Task: estimate the r2SCAN result for B migration by the interstitial mechanism in ZrO2 (space group P21/c) (monoclinic, charge +3).
Answer: migration barrier height along [0 0 1] 0.60 eV, upper bound on the migration barrier in the (1 0 0) plane 1.10 eV and three-dimensional diffusion barrier (upper limit) 3.06 eV